Computed values

At the PET-OMat-S (machine-learned potential) level, Ag4CuNCl2 (space group Immm) shows a formation energy of 0.00 eV/atom.